DFT results

formula, space group, theory, remark, result, observed
szomolnokite (FeSO4·H2O), -, revPBE+D3, D3 may have made this false, C33 67.0 GPa; C44 24.2 GPa; C66 24.7 GPa, -
Heusler Ni2HfGa, -, RPBE, -, E_f -0.52 eV/atom, -
B1 PbTe, -, DFT (r2SCAN), -, highest Γ-point phonon frequency including LO-TO splitting 115 cm^-1; LO(Γ) frequency 115 cm^-1, "zone-centre LO phonon = 114 cm⁻¹ (temperature-independent, neutron scattering and tunneling)"
rutile MnF2, P42/mnm, r2SCAN+rVV10, the highest of several in any direction; with HSE06's ε∞, LO(Γ) frequency 516 cm^-1, -